DFT results

Ti4CN3 (R-3m) (-0.75% biaxial strain in the (0001) plane) was studied in LDA, where its density of states within about 0.2 eV of the Fermi level equals 0.351 states/eV per atom.
tetragonal Sr2TiFeO6 (strontium titanium iron oxide) (No. 123) was studied in PBE, where its density of states within about 0.2 eV of the Fermi level equals 0.187 states/eV per atom, its spin polarisation near the Fermi level equals -54.86 % and its largest spin moment on one atom equals 2.714 μB.
Measurements on HfN (cubic, Fm-3m) find a shear modulus of 202 GPa and a Poisson's ratio of 0.25. Measurements on HfN (fcc, Fm-3m) find a Young's modulus of 530 GPa. Within PBEsol, hexagonal HfN (hafnium nitride) (No. 187) is found to have a density of states within about 0.2 eV of the Fermi level of 0.746 states/eV per atom, a mean Fermi velocity of 3.497 10⁵ m/s, a shear modulus (Hill average) of 150.9 GPa, a Young's modulus (Hill average) of 379.1 GPa, an energy relative to the rocksalt structure of 405.8 meV/atom and a Poisson's ratio (Hill average) of 0.256.
Within SCAN, NbMo (Cmmm) (+5.4% shear strain between [010] and [001]) is found to have a density of states within about 0.2 eV of the Fermi level of 0.610 states/eV per atom, a mean Fermi velocity of 7.657 10⁵ m/s, an energy relative to the unstrained cell of 18.71 meV/atom and a shear stress of 6.409 GPa.
Within r²SCAN, cubic Cu2Se (copper selenide) (No. 216) (remark: doubtful) is found to have a density of states within about 0.2 eV of the Fermi level of 0.057 states/eV per atom.
monoclinic HfTiV2Si4 (hafnium titanium vanadium silicide) (No. 6) was studied in r²SCAN, where its density of states within about 0.2 eV of the Fermi level equals 0.573 states/eV per atom.
In the lab, unstrained MnAu2 (CaC2 type, I4/mmm) shows an ordered moment of 3 μB (for Mn). MnAu2 (I4/mmm) (+1.6% biaxial strain in the (001) plane) was studied in optB86b-vdW, where its density of states within about 0.2 eV of the Fermi level equals 0.348 states/eV per atom, its mean Fermi velocity equals 7.513 10⁵ m/s, its spin polarisation near the Fermi level equals -9.17 %, its largest spin moment on one atom equals 3.797 μB, its energy relative to the unstrained cell equals 3.310 meV/atom and its mean in-plane stress, positive in tension equals 1.980 GPa.
A 2D form of MoSnS4 (molybdenum tin sulfide) was studied in RPBE, where its density of states within about 0.2 eV of the Fermi level equals 0.369 states/eV per atom.
Within PBE, orthorhombic PtNiSi2 (platinum nickel silicide) (No. 31) (shear strain of +2.25% between the [010] and [100] directions) is found to have a density of states within about 0.2 eV of the Fermi level of 0.294 states/eV per atom, an energy relative to the unstrained cell of 1.718 meV/atom and a shear stress of 1.763 GPa.
L10 PtZn (P4/mmm) was studied in PBEsol, where its density of states within about 0.2 eV of the Fermi level equals 0.216 states/eV per atom and its mean Fermi velocity equals 11.35 10⁵ m/s.
Within PBE, tetragonal Ta5As4 (tantalum arsenide) (No. 87) (constrained to the Mo5As4 lattice) is found to have a density of states within about 0.2 eV of the Fermi level of 0.298 states/eV per atom.
TiBiFe2O6 (R3) was studied in LDA (remark: not the ground state), where its density of states within about 0.2 eV of the Fermi level equals 0.692 states/eV per atom, its spin polarisation near the Fermi level equals -75.33 % and its largest spin moment on one atom equals 3.744 μB.
Within r²SCAN, NiCu5 (C2/m) (+2% biaxial strain in the (001) plane, other dimensions held) is found to have a density of states within about 0.2 eV of the Fermi level of 0.407 states/eV per atom, an energy relative to the unstrained cell of 10.18 meV/atom and a mean in-plane stress, positive in tension of 7.271 GPa.
Within PBEsol, a sheet of MoReS4 is found to have a density of states within about 0.2 eV of the Fermi level of 0.546 states/eV per atom.
Within WC, rhombohedral Sr-Ag-Zr-Sn compound SrAg2ZrSn2 (No. 160) (-1.6% isotropic strain within the (0001) plane) is found to have a density of states within about 0.2 eV of the Fermi level of 0.204 states/eV per atom.
hexagonal Mo-Ag compound MoAg (No. 187) was studied in PBE, where its density of states within about 0.2 eV of the Fermi level equals 0.754 states/eV per atom and its mean Fermi velocity equals 5.905 10⁵ m/s.
rhombohedral TiS (titanium sulfide) (No. 166) was studied in PW91, where its density of states within about 0.2 eV of the Fermi level equals 0.821 states/eV per atom.
Within PBE, orthorhombic LiSbS2 (No. 47) (P = 8 GPa) is found to have a density of states within about 0.2 eV of the Fermi level of 0.325 states/eV per atom and a mean Fermi velocity of 5.462 10⁵ m/s.
LiCu2H6 (P321) (on the lattice of LiAg2H6) was studied in RPBE+D3, where its density of states within about 0.2 eV of the Fermi level equals 0.119 states/eV per atom.
Within AM05, tetragonal W-Pt-Al compound W2PtAl5 (No. 123) is found to have a density of states within about 0.2 eV of the Fermi level of 0.527 states/eV per atom.
Within LDA, rhombohedral TaSi4C5 (No. 160) (constrained to the GeSi4C5 lattice) is found to have a density of states within about 0.2 eV of the Fermi level of 0.270 states/eV per atom.
Ru3Ir (P-3m1) (-1% biaxial strain in the (11-20) plane) was studied in r²SCAN, where its density of states within about 0.2 eV of the Fermi level equals 0.780 states/eV per atom, its energy relative to the unstrained cell equals 6.651 meV/atom and its mean in-plane stress, positive in tension equals -7.607 GPa.
Within PBEsol, bcc Ru is found to have a density of states within about 0.2 eV of the Fermi level of 1.949 states/eV per atom and a mean Fermi velocity of 3.747 10⁵ m/s.
Within PBE, ZnCu (Pmma) is found to have a density of states within about 0.2 eV of the Fermi level of 0.258 states/eV per atom and a mean Fermi velocity of 11.68 10⁵ m/s.